According to DFT (PBEsol), a Ru substitutional on Co (RuCo) in cubic Mo3Co (space group #223) (sublattice concentration 1/8) has a N(E) within ~0.4 eV of EF of 1.116 states/eV per atom, a spin polarization near the Fermi level of -13.23 %, a total spin moment ms of the cell of 9.046 Bohr magnetons and a largest single-site spin moment (m_max) of 1.012 Bohr magnetons.

At the r2SCAN meta-GGA level, a neutral vacancy on the Ti sublattice (VTi) in cubic TiMn2Al (space group #225) (32-atom supercell) (remark: doubtful) shows a N(E) within ~0.4 eV of EF of 0.697 states/eV per atom, a spin polarization near the Fermi level of -14.54 %, a total spin moment ms of the cell of 32.33 Bohr magnetons and a largest single-site spin moment (m_max) of 2.986 Bohr magnetons.

At the r2SCAN+rVV10 level, neutral antisite Rh on the Ga sublattice (RhGa) (8-fold site) in rhombohedral CrRh4Ga3 (space group #166) (32-atom supercell) shows a N(E) within ~0.4 eV of EF of 0.531 states/eV per atom, a spin polarization near the Fermi level of 42.65 %, a total spin moment ms of the cell of 15.59 Bohr magnetons and a largest single-site spin moment (m_max) of 3.084 Bohr magnetons.

According to DFT-LDA, a S substitutional on Te (STe) (next to 3 La, 1 Sc and 2 Y) in triclinic La3Y2ScTe6 (space group #2) (sublattice concentration 1/18) has a N(E) within ~0.4 eV of EF of 0.604 states/eV per atom.

According to HSE12+SOC, a Pt substitutional on Nb (PtNb) in Nb2AlC MAX phase (space group #194) (sublattice concentration 1/16) has a N(E) within ~0.4 eV of EF of 0.284 states/eV per atom.

At the HSE06 hybrid DFT level, a neutral vacancy on the O sublattice (VO) in cubic Sc3ZnO (space group #221) (40-atom supercell) shows a N(E) within ~0.4 eV of EF of 0.416 states/eV per atom.

According to DFT-LDA, hexagonal MoVS2Se2 (space group #187) has a N(E) within ~0.4 eV of EF of 0.472 states/eV per atom, a spin polarization near the Fermi level of -11.50 % and a largest single-site spin moment (m_max) of 0.542 Bohr magnetons.

At the DFT-LDA level, orthorhombic SnCdSTe (space group #59) shows a N(E) within ~0.4 eV of EF of 0.202 states/eV per atom.

At the HISS level, a C substitutional on N (CN) in rhombohedral ScZrN2 (space group #166) (sublattice concentration 1/14) shows a N(E) within ~0.4 eV of EF of 0.177 states/eV per atom.

At the DFT (PBEsol) level, a neutral Rh vacancy in RhPt (space group P4/nmm) (32-atom cell) shows a N(E) within ~0.4 eV of EF of 1.419 states/eV per atom.

At the r2SCAN meta-GGA level, Sn substituting for Al in TaCo2Al (space group Fm-3m) (1 in 8) shows a N(E) within ~0.4 eV of EF of 0.182 states/eV per atom, a spin polarization near the Fermi level of 98.11 %, a total spin moment ms of the cell of 17 Bohr magnetons and a largest single-site spin moment (m_max) of 1.218 Bohr magnetons.

At the HSE03 level, a neutral Nb vacancy (site 1 of 2) in Nb2Mo4IrAl (space group Pm) (32-atom cell) shows a N(E) within ~0.4 eV of EF of 0.771 states/eV per atom.

According to DFT-LDA, neutral antisite Ti on the Al sublattice (TiAl) (site 2 of 3) in tetragonal TiRh4Al3 (space group #123) (32-atom supercell) has a N(E) within ~0.4 eV of EF of 0.654 states/eV per atom.

At the r2SCAN meta-GGA level, a neutral vacancy on the Ir sublattice (VIr) (site 1 of 3) in orthorhombic Ir5In3 (space group #65) (32-atom supercell) shows a N(E) within ~0.4 eV of EF of 0.700 states/eV per atom.

At the SCAN+rVV10 level, neutral interstitial N (N_{i}) in trigonal MgLaPt (space group #157) (27-atom supercell) shows a N(E) within ~0.4 eV of EF of 0.618 states/eV per atom.

According to HISS, P substituting for B in AlB2 (space group P6/mmm) (1 in 48) has a N(E) within ~0.4 eV of EF of 0.115 states/eV per atom.

According to r2SCAN meta-GGA, an In substitutional on Zn (InZn) in tetragonal Zr3Zn4Se (space group #140) (sublattice concentration 1/16) has a N(E) within ~0.4 eV of EF of 0.473 states/eV per atom.

At the r2SCAN+SOC level, hexagonal Pd6Sn2Te (space group #189) shows a N(E) within ~0.4 eV of EF of 0.350 states/eV per atom.

At the HSE06 hybrid DFT level, orthorhombic Cu2SiSe3 (space group #44) shows a N(E) within ~0.4 eV of EF of 0.019 states/eV per atom.

According to HSE06 hybrid DFT, Ag substituting for Mn in MnAl12 (space group Im-3) (1 in 4) has a N(E) within ~0.4 eV of EF of 0.263 states/eV per atom.

At the HSE06 hybrid DFT level, a Bi substitutional on As (BiAs) in tetragonal BaRh2GaAs (space group #107) (sublattice concentration 1/5) shows a N(E) within ~0.4 eV of EF of 0.252 states/eV per atom.

At the r2SCAN meta-GGA level, a neutral vacancy on the Ni sublattice (VNi) (6-fold site) in trigonal Ni2AgAl3 (space group #156) (24-atom supercell) shows a N(E) within ~0.4 eV of EF of 0.474 states/eV per atom.

At the r2SCAN meta-GGA level, hexagonal EuPdP (space group #194) shows a N(E) within ~0.4 eV of EF of 2.092 states/eV per atom, a spin polarization near the Fermi level of 87.43 % and a largest single-site spin moment (m_max) of 6.732 Bohr magnetons.

According to BEEF-vdW, a neutral vacancy on the S sublattice (VS) (site 1 of 7) in monoclinic Nb2Mo2S7Se (space group #6) (24-atom supercell) has a N(E) within ~0.4 eV of EF of 0.515 states/eV per atom.

At the AM05 level, orthorhombic YbCo2Si2 (space group #69) shows a N(E) within ~0.4 eV of EF of 0.478 states/eV per atom.

At the HSE06 hybrid DFT level, Pd16Al15Ir (space group R3) shows a N(E) within ~0.4 eV of EF of 0.314 states/eV per atom.

According to DFT (PBEsol), tetragonal Pu2SeS (space group #123) has a N(E) within ~0.4 eV of EF of 2.912 states/eV per atom, a spin polarization near the Fermi level of 89.35 %, a Voigt–Reuss–Hill shear modulus of 44.62 GPa, a Young's modulus (Voigt–Reuss–Hill average) of 113.2 GPa, a largest single-site spin moment (m_max) of 4.954 Bohr magnetons and a mixing energy relative to PuSe and PuS in the Fm-3m structure of 30.24 meV/atom.

At the DFT (PBEsol) level, S substituting for B (9-fold site) in Fe3B4 (space group Immm) (1 in 20) shows a N(E) within ~0.4 eV of EF of 0.670 states/eV per atom, a spin polarization near the Fermi level of -33.85 %, a total spin moment ms of the cell of 15.09 Bohr magnetons and a largest single-site spin moment (m_max) of 1.344 Bohr magnetons.

At the r2SCAN+rVV10 level, a Mg substitutional on Zn (MgZn) in hexagonal Hf4ZnN3 (space group #194) (sublattice concentration 1/6) shows a N(E) within ~0.4 eV of EF of 0.322 states/eV per atom.

According to HSEsol, tetragonal Hf6InAl (space group #123) has a N(E) within ~0.4 eV of EF of 0.660 states/eV per atom.

According to optB88-vdW, trigonal Hf3TaAl2C2 (space group #156) has a N(E) within ~0.4 eV of EF of 0.323 states/eV per atom.

At the r2SCAN+SOC level, neutral antisite Ru on the La sublattice (RuLa) in orthorhombic LaYRu2Zn (space group #44) (30-atom supercell) shows a N(E) within ~0.4 eV of EF of 0.701 states/eV per atom.